Simulation summary

Os2Al3 (space group I4/mmm), free-standing 3.09 nm thick (101) film, 51 atomic layers, both faces Al-terminated and cut 0.59 Å above the next Al layer; r2SCAN meta-GGA (remark: this method missed its lab check on elements' work functions; magnetic here, unlike the bulk, perhaps spuriously); work function 3.93 eV
H-covered Ag(111) at a coverage of 6.9 H atoms/nm², starting from the clean surface, 0.86 nm² surface cell; RPBE//r²SCAN+rVV10 (remark: r2SCAN+rVV10 missed its lab check on level shifts); work function Φ 4.50 eV; change in work function from the unmodified surface 0.24 eV